tetragonal Hf3TiN4 in I4/mmm, #139, neutral V_Hf defect (site 1 of 2), pure-element reservoirs, 32-atom supercell by PET-OMAD-S (machine-learned potential) => ΔEf 2.91 eV
fluorite-type platinum dialuminide, neutral O_i defect, 24-site supercell, μ_Pt at the Pt-rich limit by PBEsol => ΔEf -1.52 eV
monoclinic Pb4CdSTe4 in Cm, #8, neutral Cd_Pb defect (site 1 of 4), pure-element reservoirs, 30-atom supercell by optB88-vdW (remark: doubtful: it includes the strain energy of another functional's geometry) => ΔEf 0.39 eV
MgCdSn2O6 in R3, neutral Sn vacancy (site 2 of 2), 40-atom cell, from the pure elements by MACE-MPA-0 (machine-learned potential) => ΔEf 10.18 eV
tetragonal PdPt5GeSi5 in P4mm, #99, neutral V_Si defect (site 3 of 5), pure-element reservoirs, 48-atom supercell by PBE (remark: doubtful: it includes the strain energy of another functional's geometry) => ΔEf 0.55 eV
alpha-GeTe in R3m, neutral Te vacancy, 32-atom cell, Te-rich by r²SCAN (remark: doubtful: it includes the strain energy of another functional's geometry) => ΔEf 2.89 eV
rhombohedral bismuth arsenide in R3m, #160, neutral Bi_As defect, 32-site supercell, μ_As at the As-rich limit by LDA (remark: doubtful: it includes the strain energy of another functional's geometry) => ΔEf 0.09 eV
trigonal HfWN2 in P3, #143, neutral V_Hf defect (6-fold site), pure-element reservoirs, 36-atom supercell by LDA (remark: doubtful: it includes the strain energy of another functional's geometry) => ΔEf 5.50 eV